formula  space group  system  functional  remark  result
AgNiCoSb4  C2/m, monoclinic  ε_biax = -0.5% in the (010) plane  r²SCAN  -  longest Co–neighbour distance in the first coordination sphere 2.826 Å
MnFeCo2Ni  Fmm2  -  GGA-PBEsol  -  longest Co–neighbour distance in the first coordination sphere 2.408 Å
CoRhIrV  Pmmm, orthorhombic  at 2 GPa  r²SCAN  -  longest Co–neighbour distance in the first coordination sphere 2.645 Å; volume change -0.668 %
Co5Ge3  Cmmm  -  GGA-PBEsol  -  longest Co–neighbour distance in the first coordination sphere 2.767 Å
CoTaTi  Fmmm, orthorhombic  ε_biax = +3% in the (010) plane  r²SCAN  -  longest Co–neighbour distance in the first coordination sphere 2.626 Å; strain perpendicular to the (010) plane -3.657 %
CoZrSi  Pnma, orthorhombic  ε_biax = +3% in the (100) plane  r²SCAN  -  longest Co–neighbour distance in the first coordination sphere 2.571 Å; strain perpendicular to the (100) plane -1.859 %
FePd3Co2  Pmm2, orthorhombic  -1% [001] uniaxial strain  GGA-PBEsol  doubtful  longest Co–neighbour distance in the first coordination sphere 2.849 Å
CoCaF5  C2/m, monoclinic  ε_biax = -3% in the (001) plane  r²SCAN  -  longest Co–neighbour distance in the first coordination sphere 1.908 Å; strain perpendicular to the (001) plane 0.403 %
Cu8CoTi7  Pmm2, orthorhombic  +1.5% [001] uniaxial strain  r²SCAN  -  longest Co–neighbour distance in the first coordination sphere 3.079 Å; average lateral strain -0.568 %
Mn3Co2Ni7  Pmmm  -1.5% uniaxial strain along [100]  GGA-PBEsol  -  longest Co–neighbour distance in the first coordination sphere 2.494 Å; average lateral strain 0.565 %
PdCo3Te8  C2/m, monoclinic  +0.8% [010] uniaxial strain  r²SCAN  -  longest Co–neighbour distance in the first coordination sphere 2.576 Å; average lateral strain -0.291 %
Ag2CoLa4  C2/m, monoclinic  at 2 GPa  GGA-PBEsol  -  longest Co–neighbour distance in the first coordination sphere 2.529 Å; volume change -5.357 %
Mn2CoSi3  Cmmm  +1.5% uniaxial strain along [100]  r²SCAN  -  longest Co–neighbour distance in the first coordination sphere 2.504 Å; average lateral strain -0.357 %
CoRu3Hf4  Pmmm, orthorhombic  -  GGA-PBEsol  -  longest Co–neighbour distance in the first coordination sphere 2.758 Å
CoPtAl2  P21  +0.75% uniaxial strain along [100]  GGA-PBEsol  -  longest Co–neighbour distance in the first coordination sphere 2.939 Å; average lateral strain -0.221 %
IrCo4  C2/m  -1.6% uniaxial strain along [100]  GGA-PBEsol  -  longest Co–neighbour distance in the first coordination sphere 2.597 Å; average lateral strain 0.349 %
Co5Cu  P2/m  -3% biaxial strain in the (010) plane  GGA-PBEsol  -  longest Co–neighbour distance in the first coordination sphere 2.514 Å; strain perpendicular to the (010) plane 2.502 %
Al4AgCoRu3  Fmm2, orthorhombic  ε_biax = +3.6% in the (001) plane  r²SCAN  -  longest Co–neighbour distance in the first coordination sphere 3.209 Å; strain perpendicular to the (001) plane -4.245 %
Pt7Co6Fe  C2/m, monoclinic  ε_biax = +3% in the (001) plane  GGA-PBEsol  -  longest Co–neighbour distance in the first coordination sphere 2.711 Å; strain perpendicular to the (001) plane -2.572 %
Co2Zr2Sc3  C2/m, monoclinic  at 12 GPa  r²SCAN  -  longest Co–neighbour distance in the first coordination sphere 2.639 Å; volume change -10.96 %
Co6Rh  C2/m, monoclinic  ε_biax = +1.5% in the (001) plane  r²SCAN  -  longest Co–neighbour distance in the first coordination sphere 2.595 Å; strain perpendicular to the (001) plane -0.901 %
GaCoLuO4  Cm, monoclinic  at 3 GPa  r²SCAN  -  longest Co–neighbour distance in the first coordination sphere 2.305 Å; volume change -1.651 %
CoMo5Ti2  Pmmm, orthorhombic  +2% [100] uniaxial strain  GGA-PBEsol  -  longest Co–neighbour distance in the first coordination sphere 3.174 Å; average lateral strain -0.593 %
NbIrCo2  Amm2  +2% uniaxial strain along [010]  r²SCAN  -  longest Co–neighbour distance in the first coordination sphere 2.914 Å; average lateral strain -0.534 %